Simulation summary

r2SCAN gives K incorporated on the Li sublattice (KLi) (6-fold site) in lithium chromium chloride (Li2CrCl4) in C2/c, No. 15 (substitution level 1/8) (remark: not the ground state) a total magnetization of the cell of 16 μB and a maximum local spin moment of 3.609 μB.
optPBE-vdW predicts that Cl incorporated on the S sublattice (ClS) in manganese sulfide (MnS) in Cmc21, No. 36 (substitution level 1/16) (remark: doubtful) has a total magnetization of the cell of 0.176 μB and a maximum local spin moment of 3.918 μB.